Crystal  Method  Remark  Defect formation energy [eV]
fourfold-coordinated vacancy adjacent to Sc in HfO2 at Δμ(O) = −3 eV  VASP (PBEsol, Makov-Payne)  Fermi level 2 eV below the conduction edge  2.42